{"compound": "TiZr₂Se₃S₃", "space_group": "P1, No. 1", "system": "on the lattice of HfZr2Se3S3", "method": "mBJ", "theoretical smallest direct gap [eV]": 1.158}
{"compound": "GaAlO₂", "space_group": "R-3m, No. 166", "system": "-2.4% uniaxial strain along [1-100]", "method": "DFT-HSE06", "remark": "doubtful", "theoretical smallest direct gap [eV]": 1.145}